At the PBEsol ΔSCF on r²SCAN+rVV10 geometries level, an O atom (in C11H20O2; bonded to C, and to Si of the surface; accepting an H bond from O) of reacted 2,2,6,6-tetramethyl-3,5-heptanedione (enol) (turned into C12H23O2 (with CH3 from the slab, on Si)) on amorphous SiO₂ terminated with 2.1 OSiMe3 and 2.1 OH per nm² (0.69 nm⁻² coverage) (remark: not checked against measurements; one small patch, and a learned potential made the glass; the surface is metastable, as it has a lower form; other products may be lower) shows a core-level O 1s binding-energy shift (relative to O bonded to C in gaseous Hthd) of -0.48 eV.
According to r²SCAN ΔSCF, an O atom (of a hydroxyl; neighbours In at 2.19 Å (which has 5 O), In at 2.27 Å (6 O), In at 2.29 Å (6 O); H at 0.987 Å; 0.99 Å from the defect) at interstitial H (charge +1; as a hydroxyl; nearest metals In at 2.6 Å, In at 2.7 Å, In at 2.8 Å, Zn at 3.0 Å and In at 3.1 Å) in In-Zn-O in the amorphous phase (In:Zn at. ratio 1:1) (remark: a learned potential made the glass; without the cell's charged background, about 0.2 eV higher per unit of positive charge) has an O 1s binding energy relative to the average for oxygen in the defect-free film of 1.50 eV.
According to r²SCAN ΔSCF on r²SCAN+rVV10 geometries, an O atom (in a molecule with no bond to the surface; bonded to C and Al) of intact adsorbed AlMe2(OiPr) on H/Ru(0001) (1 ML, fcc hollow) (0.99 nm⁻² coverage) (remark: not checked against measurements; at best metastable, as a reacted form is lower) has a core-level O 1s binding-energy shift (relative to O bonded to C and Al in gaseous AlMe2(OiPr), after adding the adsorbate-free surface's work function) of -1.42 eV, an initial-state part of the O 1s shift (relative to O bonded to C and Al in gaseous AlMe2(OiPr), after adding the adsorbate-free surface's work function) of 0.30 eV and a final-state (screening) part of the O 1s shift (relative to O bonded to C and Al in gaseous AlMe2(OiPr), after adding the adsorbate-free surface's work function) of -1.72 eV.
At the HSE06 ΔSCF on r²SCAN geometries level, an O atom (neighbours In at 2.06 Å (which has 4 O), In at 2.10 Å (6 O), In at 2.23 Å (5 O); 2.81 Å from the defect) at interstitial H (charge -1; as H on metal; nearest metals Zn at 1.6 Å, In at 1.9 Å, Ga at 3.4 Å, Zn at 3.5 Å and Zn at 3.5 Å) in amorphous In-Ga-Zn oxide (In:Ga:Zn = 2:1:2) (remark: not checked against measurements; a learned potential made the glass; usually not the lowest form at this charge; without the cell's charged background, about 0.2 eV higher per unit of positive charge) shows an O 1s binding energy relative to the average for oxygen in the defect-free film of -0.79 eV.
At the PBEsol ΔSCF on r²SCAN+rVV10 geometries level, an O atom (in C4H10O2Sb; bonded to C and Sb; one of 2 alike) of the adsorbed product of the step N-H* + Sb(OEt)3 → N-Sb(OEt)2* + EtOH on β-Si3N4(0001) with 6.0 NH2 and 6.0 NH per nm² (coverage 0.67 per nm²) (remark: not checked against measurements; the product may have lower forms; less sure, as electrons probably drifted into a level that the hole pulls down) shows a core-level O 1s binding-energy shift (relative to O bonded to C and Sb in gaseous Sb(OEt)3) of -1.66 eV.
According to r²SCAN ΔSCF, F on O's site next to Si on Hf's site in HfSiO4 in I41/amd (charge -1, atom: O with 2 Si at 1.63 to 1.90 Å and 1 Hf at 2.23 Å, 1.9 Å from the defect) (remark: such values missed their lab check) has a binding-energy shift of the O 1s photoemission peak from its position in the defect-free material of -0.33 eV, an O 1s initial-state CLS vs. defect-free bulk of -0.22 eV and a core-hole screening component of the oxygen 1s XPS chemical shift vs. the defect-free crystal of -0.11 eV.
At the LAK ΔSCF on r²SCAN geometries level, an O atom (of a hydroxyl; neighbours Ga at 1.85 Å (which has 4 O), Ga at 1.87 Å (5 O); H at 1.062 Å; 1.06 Å from the defect) at interstitial H (charge -1; as a hydroxyl; nearest metals Ga at 2.3 Å, Ga at 2.5 Å, Ga at 2.5 Å, Ga at 2.9 Å and In at 3.3 Å) in amorphous InGaZnO_x (In/Ga/Zn molar ratio 1/4/1) (remark: a learned potential made the glass; metals trap two of the electrons, and in HSE06 such forms are almost never as stable as charge +1; includes a lasting rearrangement of the glass; without the cell's charged background, about 0.2 eV higher per unit of positive charge) shows an O 1s binding energy relative to the average for oxygen in the defect-free film of 1.17 eV.
According to HSE06 ΔSCF on r²SCAN+rVV10 geometries, an O atom (bonded to C, and to Hf of the surface) of intact adsorbed HCOOH on bare (001) surface of monoclinic HfO₂ (0.95 nm⁻² coverage) (remark: not checked against measurements; the surface is metastable, as it has a lower form; at best metastable, as a reacted form is lower; a bond of the surface opens) has a ΔBE(O 1s) vs. O bonded to C in HCOOH(g) of -1.48 eV.
At the PBEsol ΔSCF on r²SCAN geometries level, a C–Zn defect pair (CO–ZnIn) in bixbyite In₂O₃ in Ia-3, No. 206 (charge +3, on the In site with 6 O at 2.13 to 2.23 Å, atom: O with 1 C at 1.29 Å and 2 In at 2.28 to 2.35 Å, 1.3 Å from the defect) (remark: such values missed their lab check) shows a binding-energy shift of the O 1s photoemission peak from its position in the defect-free material of 3.21 eV.
According to r²SCAN ΔSCF, a random atom in amorphous InGaZnO_x (In/Ga/Zn molar ratio 1/3/2) (undefected) (remark: not checked against measurements; a learned potential made the glass) has an average O 1s BE shift for the 4 sites with 1 Ga and 2 Zn nearest neighbors (vs. the O mean in the defect-free film) of -0.29 eV, an average O 1s BE shift for the 3 sites with 1 Ga and 3 Zn nearest neighbors (vs. the O mean in the defect-free film) of -0.22 eV, an average O 1s BE shift for the 4 sites with 2 In and 1 Ga nearest neighbors (vs. the O mean in the defect-free film) of -0.51 eV, an average O 1s BE shift for the 7 sites with 1 In and 2 Ga nearest neighbors (vs. the O mean in the defect-free film) of 0.12 eV, a mean O 1s core-level binding-energy shift over the 5 sites bonded to 1 In, 1 Ga and 1 Zn (relative to the O mean in the defect-free film) of -0.38 eV and an average O 1s BE shift for the 3 sites with 1 In and 3 Zn nearest neighbors (vs. the O mean in the defect-free film) of -0.39 eV.
At the r²SCAN ΔSCF on HSE06 geometries level, an O atom (bonded to 1 Si at 1.62 Å and 1 Al at 1.69 Å with an angle of 133°; bonded to the added Al; 0.1 Å into the amorphous SiO2 from the Si0.75Ge0.25/SiO2 interface at the channel's lower face) at a Si dangling bond (backed by two Ge and one O) with Al in place of the Si (charge 0; 0.7 Å into the Si0.75Ge0.25 from the Si0.75Ge0.25/SiO2 interface at the channel's lower face) in a stack of HfO₂/SiO₂/Si₀.₇₅Ge₀.₂₅(001) (channel strained to Si) (remark: atoms' shifts narrowly missed their lab check; one small model of the interface; the alloy is an ordered stand-in) shows an O 1s BE shift vs. the mean BE inside defect-free a-SiO₂ on the channel's top surface of -1.78 eV.
According to HSE06 ΔSCF, an O atom (bonded to 3 Al at 1.83 to 2.06 Å and 1 Sn at 2.18 Å; bonded to the added Sn; 2.0 Å into the amorphous Al2O3 from the interface) at Sn on Ga's site with added H (charge +2; 0.6 Å into the amorphous InGa3Zn2O8 from the interface) in a stack of a-Al₂O₃/a-InGa₃Zn₂O₈ stack (remark: atoms' shifts narrowly missed their lab check; one small model of the interface; includes a wider rearrangement of the stack; an unsure alignment) has an O 1s core-level shift relative to the same atom in the defect-free structure of 0.71 eV.
At the PBEsol ΔSCF on r²SCAN geometries level, an O atom (bonded to 1 Hf at 2.10 Å, 2 Zr at 2.10 to 2.19 Å and 1 Mg at 2.11 Å; bonded to the added Mg; 3.8 Å into the orthorhombic Hf0.5Zr0.5O2 from the electrode's outer plane that the polarization points towards) at Mg on Hf's site (3.0 Å into the orthorhombic Hf0.5Zr0.5O2 from the electrode's outer plane that the polarization points towards) in a stack of TiN(111)/o-Hf₀.₅Zr₀.₅O₂/TiN(111) heterostructure with extra O at an areal density of 5.6 nm⁻² (remark: atoms' shifts narrowly missed their lab check; one small model of the interface; the oxide has a head-to-head domain wall; the shift's zero is unsure by a few tenths of an eV) shows an O 1s core-level binding energy shift, referenced to the mean line 3 to 5.5 Å from the metal in orthorhombic Hf₀.₅Zr₀.₅O₂ without the defect of -0.14 eV, an initial-state part of the O 1s shift (relative to the mean line 3 to 5.5 Å from the metal in the orthorhombic Hf0.5Zr0.5O2 without the defect) of -0.13 eV and a final-state (screening) part of the O 1s shift (relative to the mean line 3 to 5.5 Å from the metal in the orthorhombic Hf0.5Zr0.5O2 without the defect) of -0.01 eV.
At the HSE06 ΔSCF on r²SCAN+rVV10 geometries level, an O atom (in C5H5MgO3; bonded to 2 O) of the adsorbed product of the step O-Mg(C5H5)* + O3 → O-Mg(C5H5O3)* (earlier: MgCp2 binds at O-H and loses Cp as CpH) on hydroxylated MgO(111), with 13.1 bridging OH per nm² (coverage 1.09 per nm²) (remark: not checked against measurements; the product may have lower forms; less sure, as electrons probably drifted into a level that the hole pulls down) shows a core-level O 1s binding-energy shift relative to O bonded to 2 O in gaseous O₃ of -10.25 eV.
At the LAK ΔSCF on r²SCAN geometries level, an O atom (neighbours Ga at 1.87 Å (which has 4 O), Ga at 1.89 Å (4 O), Ga at 2.04 Å (5 O); 3.32 Å from the defect) at an O vacancy with one H 2.5 Å away (charge -1; as H on metal; the missing O was bonded to 2 Ga and 2 Zn; the metals nearest to the vacant site are Zn at 1.6 Å, Ga at 2.1 Å, Ga at 2.2 Å, Zn at 2.4 Å and Ga at 3.6 Å) in Ga-Zn-O in the amorphous phase (Ga:Zn at. ratio 2:1) (remark: not checked against measurements; a learned potential made the glass; metals trap two of the electrons; without the cell's charged background, about 0.2 eV higher per unit of positive charge) shows an O 1s binding energy relative to the average for oxygen in the defect-free film of 0.07 eV.
At the r²SCAN ΔSCF level, an O atom (neighbours Ga at 1.91 Å (which has 5 O), In at 2.07 Å (5 O), In at 2.17 Å (5 O); 2.17 Å from the defect) at an O vacancy (charge 0; the missing O was bonded to 3 In and 1 Ga; nearest metals In at 1.8 Å, In at 2.0 Å, Ga at 2.1 Å, In at 2.7 Å and Ga at 3.7 Å) in In-Ga-O in the amorphous phase (In:Ga at. ratio 3:1) (remark: not checked against measurements; a learned potential made the glass; it may ionize in a larger cell) shows an O 1s binding energy relative to the average for oxygen in the defect-free film of 0.17 eV.